First-principles data

Task: estimate the PBEsol result for the band of the O-H stretch of hydrogen-bonded OH bonded to Si (the lower in wavenumber of 2 such; one mode per cell) at the reacting site after the step O-H* + HfCl4 → O-HfCl3* + HCl on alpha-quartz SiO$_{2}$(10-10) carrying 7.6 vicinal silanols per square nanometre (simulation cell of 1.3 nm²) (remark: such values missed their lab check in r2SCAN+rVV10; the product may have lower forms).
Answer: harmonic frequency ω 3148 1/cm